## CdScAsS in R3m
r2SCAN-L results
harmonic mean of the directional hole effective masses: 1.729 m₀